DFT results

Q: What does DFT (r2SCAN) give for cupromolybdite (Cu3Mo2O9)?
A: The net moment is 0.00 μB per atom.

Task: estimate the r2SCAN+U+rVV10 result for CuGa2Cl8 (P2_1/c, monoclinic).
Answer: net moment 0.09 μB per atom

Q: What does r2SCAN+rVV10 give for La6GeSb2 (Amm2)?
A: The net moment is 0.22 μB per atom.

Task: estimate the r2SCAN+U result for SrCrSn(PO4)3 (R-3, rhombohedral).
Answer: net moment 0.00 μB per atom